Within r²SCAN with spin–orbit coupling, MnCu$_{4}$ [I4/m] is found to have a μ₀M_spin of 0.78 T.